{"compound": "O interstitial near the amorphous HfO₂/amorphous InGaZnO₄ interface", "system": "InGaZnO₄ (amorphous), 5.9 Å in from interface 2, first coordination shell 1 In + 1 O + 1 Zn at defect charge 0 vs. 1 Ga + 1 In + 1 Zn at -2", "method": "r²SCAN", "remark": "one site in one model; shallow levels aren't counted; its depth differs with its charge", "stable charge with the Fermi level at the VBM of amorphous InGaZnO4 [e]": 0.00, "stable charge with the Fermi level at the CBM of amorphous InGaZnO4 [e]": -2}
{"compound": "amorphous In-Ga mixed oxide with a molar In-to-Ga ratio of 1:5", "system": "O atom (bonded to 1 In and 2 Ga; 3.05 Å from the defect) at an O vacancy (charge 0; the missing O was bonded to 3 Ga; nearest metals Ga at 1.5 Å, Ga at 1.6 Å, Ga at 2.1 Å, Ga at 3.3 Å and Ga at 3.4 Å)", "method": "r²SCAN", "remark": "not checked against measurements; a learned potential made the glass; with the core hole its sign may differ", "initial-state O 1s binding-energy shift (relative to its element's mean in the defect-free film) [eV]": -0.11, "initial-state O 1s binding-energy shift (relative to the same atom without the defect) [eV]": -0.27}
{"compound": "a-In–Ga–Zn–O with cation ratio In:Ga:Zn = 2:1:1", "system": "In atom (bonded to 7 O; 3.49 Å from the defect) at an O vacancy with one H 2.2 Å away (charge -1; as H on metal; the missing O was bonded to 1 In and 2 Ga; the metals nearest to the vacant site are Ga at 1.0 Å, Ga at 1.8 Å, In at 2.7 Å, In at 3.0 Å and Zn at 3.4 Å)", "method": "LAK on r²SCAN geometries", "remark": "such values missed their lab check, which had only other elements; a learned potential made the glass; metals trap two of the electrons, and in HSE06 such forms are almost never as stable as charge +1; the sign means little, as η is near 1", "quadrupole coupling C_Q of ¹¹⁵In [MHz]": -219}
{"compound": "amorphous SiO2 with one OH group to six Si (modelled as Si36O75H6)", "system": "reaction Si-OH + HBr → Si-Br + H2O of one molecule with one Si-OH bond, at one 1.62 Å bond picked for a low transition state, with the attacked Si bonded to 4 O, and the leaving O to 1 H and 1 Si at an angle of 124° to the bond", "method": "r²SCAN on r²SCAN+rVV10 geometries", "remark": "the same calculation in r2SCAN+rVV10 missed its lab check on reaction energies; the glass is a bond-switching model", "reaction energy (from the free gas and the empty glass, with the by-product removed to the gas, negative if favourable) [eV]": 0.31}
{"compound": "vacant As site close to the coherent, pseudomorphic In₀.₅Ga₀.₅P/GaAs(001) interface", "system": "2.1 Å into the GaAs from interface 1, site bonded to 4 Ga", "method": "HSE06", "remark": "one site in one model; a metastable level; the defect moves or rebonds away from this site; includes a wider rearrangement of the stack; not converged with the cell's size; this method missed its lab check", "transition level above valence band of GaAs (-2/-3) [eV]": 0.79, "transition level below conduction band of GaAs (-2/-3) [eV]": 0.46, "transition level above valence band of In0.5Ga0.5P (-2/-3) [eV]": 1.14, "transition level below conduction band of In0.5Ga0.5P (-2/-3) [eV]": 0.62}
{"compound": "CH₃CH₂I* → C₂H₅* + I* on acac-precovered Rh(111) (1.9 acac/nm²)", "system": "1.57 nm² cell, acac: acetylacetonate", "method": "r²SCAN+rVV10//rev-vdW-DF2", "remark": "the same calculation in rev-vdW-DF2 missed its lab check on clean surfaces' barriers; the slab's lower magnetic state isn't used", "activation barrier from the adsorbed reactant [eV]": 0.37, "reverse activation barrier from the separately adsorbed products [eV]": 2.02}
{"compound": "the reaction Ti(N(CH3)2)4* → Ti(CH3NCH2)(N(CH3)2)3* + H* on Si-terminated C54-TiSi2(111) precovered with 7.7 CH3 per nm²", "system": "1.82 nm² cell", "method": "RPBE//rev-vdW-DF2", "remark": "the surface itself rearranges; it binds differently on the clean surface", "energy of the transition state less that on the clean surface, both relative to the gas [eV]": 0.80}
{"compound": "amorphous In-Ga-Zn oxide (In:Ga:Zn = 3:1:1)", "system": "In atom (with a share of the trapped electrons; neighbours O at 2.14, 2.18, 2.22 and 2.23 Å; nearest metal Ga at 2.60 Å; 2.26 Å from the defect) at an O vacancy holding one H (charge -1; as H on metal; the missing O was bonded to 3 In and 1 Zn; nearest metals In at 2.0 Å, Zn at 2.2 Å, In at 2.3 Å, In at 2.3 Å and Ga at 3.0 Å)", "method": "HSE06 on r²SCAN geometries", "remark": "such values missed their lab check, which had only other elements; a learned potential made the glass; it may ionize in a larger cell; metals trap two of the electrons, and in HSE06 such forms are almost never as stable as charge +1; includes a lasting rearrangement of the glass", "quadrupole coupling C_Q of ¹¹⁵In [MHz]": -268, "field-gradient asymmetry η": 0.11}
{"compound": "amorphous In-Ga-Zn oxide (In:Ga:Zn = 1:2:1)", "system": "In atom (bonded to 5 O; 3.00 Å from the defect) at interstitial H (charge +1; as a hydroxyl; nearest metals Ga at 2.3 Å, Ga at 2.6 Å, In at 2.7 Å, Ga at 2.8 Å and In at 3.0 Å)", "method": "LAK on r²SCAN geometries", "remark": "such values missed their lab check, which had only other elements; a learned potential made the glass", "quadrupole coupling C_Q of ¹¹⁵In [MHz]": 367}
{"compound": "gas-phase addition reaction between MoO₂(acac)2 and NH₃ that gives Mo(NH₂O)(acac)2(OH)", "system": "acac: acetylacetonate", "method": "ωB97X-D3(BJ)", "activation entropy at 298 K and 1 bar (from separated reactants, triplet path) [J/(mol K)]": -139.8, "zero-point contribution to the activation enthalpy (from separated reactants, triplet path) [kJ/mol]": 6.0}
{"compound": "gaseous SbEt3", "system": "name: triethylantimony", "method": "binary-encounter-Bethe (BEB) theory on G0W0 levels//ωB97X-D3(BJ)", "remark": "not checked against measurements", "total electron-impact ionization cross section at 10 eV [Å²]": 0.564, "total electron-impact ionization cross section at 12 eV [Å²]": 1.72, "total electron-impact ionization cross section at 15 eV [Å²]": 4.39, "total electron-impact ionization cross section at 20 eV [Å²]": 9.98, "total electron-impact ionization cross section at 30 eV [Å²]": 17.7, "total electron-impact ionization cross section at 50 eV [Å²]": 23.1}
{"compound": "hexagonal La2O3", "space_group": "P-3m1", "system": "Y on La's site next to Zr on La's site, charge +1, on the O site with 4 La at 2.37 to 2.45 Å, atom: O with 1 Zr at 2.18 Å, 1 Y at 2.52 Å and 4 La at 2.67 to 3.23 Å, 2.2 Å from the defect", "method": "r²SCAN", "Bader charge of O (ground state) [e]": -1.43, "change in the Bader charge of O (from the perfect crystal) [e]": 0.01}
{"compound": "ordered Hf₀.₅Zr₀.₅O₂", "space_group": "Pc, monoclinic", "system": "substitutional Al on the Hf site next to substitutional W on the Hf site (Al_Hf–W_Hf), ordered alloy, lowest-energy configuration for each charge state", "method": "HSE06", "remark": "the supercell may bias an open shell's anisotropy; not checked against measurements", "lowest principal value of the elastic dipole (positive if it expands the crystal) (charge 0) [eV]": -15.3, "middle principal value of the elastic dipole (positive if it expands the crystal) (charge 0) [eV]": -12.2, "highest principal value of the elastic dipole (positive if it expands the crystal) (charge 0) [eV]": -1.7}
{"compound": "HfB2", "space_group": "P6/mmm", "system": "W migration by the interstitial mechanism", "method": "PBEsol on r²SCAN geometries", "remark": "not checked against measurements; a lower path may be missing", "migration barrier (within the (001) plane) [eV]": 2.21, "upper bound on the migration barrier (in all three dimensions) [eV]": 2.61, "migration barrier as a true interstitial, never resting on a host atom's site [eV]": 1.85}
{"compound": "diamond (carbon)", "system": "O substitutional (O_C), total spin moment of 0 μB in the 0 charge state and 1 μB in the -1 charge state", "method": "DD-r²SCAN", "remark": "the spin is unsure; may be a broken-symmetry spin state; such values missed their lab check", "vertical emission energy if radiative (electron capture at charge 0) [eV]": 1.06, "vertical photoionization energy (electron release from charge -1) [eV]": 1.45, "vertical emission energy if radiative (hole capture at charge -1) [eV]": 4.14, "vertical photoionization energy (hole release from charge 0) [eV]": 4.52}
{"compound": "Ni at the Σ13 (431)[1̄11] symmetric tilt grain boundary in fcc Cu", "system": "one solute per 0.98 nm² of boundary area", "method": "PBEsol", "remark": "the same calculation in r2SCAN missed its lab check", "segregation energy from a substitutional site in bulk Cu (negative if bound) (most stable site) [eV]": 0.02}